| formula | symmetry | system | functional | remark | result | experimental value |
|---|---|---|---|---|---|---|
| Ti3Mn | Immm | 3 GPa | BEEF-vdW | - | calculated band gap 0.00 eV | - |
| RbYS2 | P63/mmc | under biaxial strain of +2.25% in the (10-10) plane | DFT-r2SCAN | - | lowest optical phonon at the zone centre (negative if imaginary) 42.13 cm⁻¹ | - |
| InSiTe3 | P-31m | ε_biax = +2.4% in the (0001) plane, all other strains zero | HSE06+D3 | without LO-TO splitting | highest zone-center phonon frequency 497 cm-1 | - |
| SrGeSO6 | P312 | - | r²SCAN+rVV10 | - | formation energy -1.90 eV/atom | - |
| SnGe3Se8 | P-4 | - | DFT (LDA) | doubtful: it includes the strain energy of another functional's geometry | formation energy -0.20 eV/atom | - |
| CaH2CdO2Cl2 | P3m1 | - | MACE-MPA-0+D3(BJ) (machine-learned potential) | - | formation energy -1.84 eV/atom | - |
| ferroelectric LiNbO3 | - | - | GW (G0W0 from PBEsol) | - | calculated band gap 5.27 eV | optical gap = 3.8 eV (optical absorption) |
| MgTaN2 | R-3m | - | r²SCAN+D3(BJ) | - | density of states within about 0.2 eV of the Fermi level 0.249 states/eV per atom; mean Fermi velocity 6.963 10⁵ m/s | - |
| MgNi2P2 | I4/mmm | - | PBEsol+DMFT | - | largest lasting moment of a d shell in the paramagnet 0.051 μB; largest instantaneous moment of a d shell 0.954 μB; mass enhancement of the quasiparticles 1.172 | - |
| AlNbO4 | I41md | +1.5% shear strain between [001] and [100] | HSE06+BSE | - | binding energy of the lowest direct exciton 0.616 eV; refractive index at 589 nm with excitons 2.275 | - |
| Sn4S3Te | C2/m | using the Pb4S3Te cell parameters | rSCAN | doubtful: the gap is so narrow that the bands may be crossed or inverted | calculated smallest direct gap 0.127 eV | - |
| CsNaCdS2 | I-4m2 | - | PET-OMAD-S (machine-learned potential) | - | shear modulus (Hill average) 13.05 GPa; Young's modulus (Hill average) 32.84 GPa; elastic constant C11 55.29 GPa; elastic constant C12 12.19 GPa; elastic constant C13 9.41 GPa; elastic constant C33 35.81 GPa | - |
| Ru2AlP | P4/mmm | - | vdW-DF2 | - | volume 14.0 Å³/atom | - |
| SrRhGeSi2 | I4mm | - | AM05 | - | formation energy -0.67 eV/atom | - |
| CsLiTe | P-6m2 | - | DFT-r2SCAN | - | formation energy -1.22 eV/atom | - |
| InBiS | P21/m | - | MS2 | - | calculated band gap 0.00 eV | - |